Calculated properties

Ti6CN5 (P2/m) | DFT-PBEsol | density of states within about 0.4 eV of the Fermi energy: 0.378 states/eV per atom
ZrSi2-type HfGe₂, neutral hydrogen interstitial, 30-site supercell | DFT-PBEsol | density of states within about 0.4 eV of the Fermi energy: 0.311 states/eV per atom
LaCu₂Si₂ (I4/mmm), platinum-on-copper substitution, 1 out of 10 | DFT-PBE | density of states within about 0.4 eV of the Fermi energy: 0.309 states/eV per atom
body-centered cubic Nb | rSCAN (remark: doubtful) | density of states within about 0.4 eV of the Fermi energy: 1.361 states/eV per atom
MoReS₂Te₂ (Imm2) | rSCAN | density of states within about 0.4 eV of the Fermi energy: 0.377 states/eV per atom
hexagonal WN (P6̄m2), neutral nitrogen-site vacancy, 36-site supercell | DFT-PBEsol | density of states within about 0.4 eV of the Fermi energy: 0.457 states/eV per atom
TiHfCN (Pm) | optB88-vdW | density of states within about 0.4 eV of the Fermi energy: 0.308 states/eV per atom
WCoSi (Pnma) | PW91 | density of states within about 0.4 eV of the Fermi energy: 0.693 states/eV per atom
Ti2CN (P4/mmm) | vdW-DF2 | density of states within about 0.4 eV of the Fermi energy: 0.307 states/eV per atom
Co2P (I4/mmm), neutral P vacancy, under +1.5% of biaxial strain in the (001) plane, 24-atom cell | r²SCAN+rVV10 (remark: doubtful) | density of states within about 0.4 eV of the Fermi energy: 0.763 states/eV per atom | spin polarization near the Fermi level: -39.18 %
hexagonal diamond Sn (P6₃/mmc) | LAK | density of states within about 0.4 eV of the Fermi energy: 0.063 states/eV per atom
Hf₂S (P6₃/mmc), neutral oxygen interstitial, 24-site supercell | DFT-PBE | density of states within about 0.4 eV of the Fermi energy: 0.426 states/eV per atom
Ti5CN4 (C2/m) | DFT-PBEsol | density of states within about 0.4 eV of the Fermi energy: 0.363 states/eV per atom
C15 ScNi₂, titanium-on-scandium substitution, 1 out of 8 | DFT-PBE | density of states within about 0.4 eV of the Fermi energy: 0.902 states/eV per atom
SnGe (F-43m), P substituting for Ge, 6.25% P | PBE+D3 | density of states within about 0.4 eV of the Fermi energy: 0.133 states/eV per atom
TaWS4 (P-6m2) | DFT-PBE | density of states within about 0.4 eV of the Fermi energy: 0.333 states/eV per atom
Si₄C₃Ge (P4̄3m), neutral carbon-site vacancy, 64-site supercell | DFT-r2SCAN (remark: doubtful) | density of states within about 0.4 eV of the Fermi energy: 0.056 states/eV per atom
Sc₃Hf₃FeTe₂ (Amm2) | DFT-PBE (remark: doubtful) | density of states within about 0.4 eV of the Fermi energy: 0.889 states/eV per atom
NbMoN2 (P-6m2) | revPBE | density of states within about 0.4 eV of the Fermi energy: 0.414 states/eV per atom
Sn₄Bi₂Se₇ (C2/m) | DFT (LDA) (remark: doubtful: the average over energy may be far from the value at the Fermi level itself, and can even change the other way) | density of states within about 0.4 eV of the Fermi energy: 0.161 states/eV per atom
NbWSSe₃ (P3m1) | DFT-PBE (remark: doubtful) | density of states within about 0.4 eV of the Fermi energy: 0.408 states/eV per atom
Ag₂As₂S₃TeSe₂ (Cm) | PBE+rVV10L | density of states within about 0.4 eV of the Fermi energy: 0.296 states/eV per atom
IrRu₂Fe₆Ni₃ (Cmmm) | DFT-PBE (remark: doubtful: the average over energy may be far from the value at the Fermi level itself, and can even change the other way) | density of states within about 0.4 eV of the Fermi energy: 1.308 states/eV per atom | spin polarization near the Fermi level: -7.24 %
NbMoSe4 (Pmma) | DFT-PBEsol (remark: doubtful) | density of states within about 0.4 eV of the Fermi energy: 0.517 states/eV per atom
W3Mo5N8 (Cm), V substituting for W (site 1 of 3), 1 in 6 | DFT-r2SCAN | density of states within about 0.4 eV of the Fermi energy: 0.401 states/eV per atom
ordered Hf₀.₅Zr₀.₅N (R3̄m), lead-on-zirconium substitution, 1 out of 7 | DFT (LDA) | density of states within about 0.4 eV of the Fermi energy: 0.284 states/eV per atom
LiFeP (P4/nmm) | r²SCAN+rVV10 | density of states within about 0.4 eV of the Fermi energy: 0.548 states/eV per atom
LaFeSi (P4/nmm) | r²SCAN+rVV10 | density of states within about 0.4 eV of the Fermi energy: 0.761 states/eV per atom
PdSe₂ (Pbca), neutral antisite palladium on the selenium sublattice, 24-site supercell | r²SCAN+rVV10 | density of states within about 0.4 eV of the Fermi energy: 0.566 states/eV per atom
La4Sb3 (I-43d), neutral B interstitial, 28-atom cell | DFT-PBEsol | density of states within about 0.4 eV of the Fermi energy: 0.804 states/eV per atom
Ni₆As₂P (P6̄) | DFT-PBEsol | density of states within about 0.4 eV of the Fermi energy: 0.567 states/eV per atom | alloy formation enthalpy from the P6̄2m parent compounds Ni₂P and Ni₂As: 3.814 meV/atom
ordered Hf₀.₇₅Ti₀.₂₅C (Cmmm), niobium-on-hafnium substitution (site 2 of 2), dopant: Nb, 16.7% | DFT-PBE | density of states within about 0.4 eV of the Fermi energy: 0.184 states/eV per atom